First-principles data

According to r2SCAN+rVV10, F2 adsorbed on the hydroxylated monoclinic HfO2 (001) surface (7.6 bridging OH/nm²) (coverage 0.95 per nm², reacted: split into 2 × F (on Hf), 1 F-F bond opened) (remark: not checked against measurements; other products may be lower) has a reactive adsorption energy from the gas (negative if exothermic) of -4.22 eV.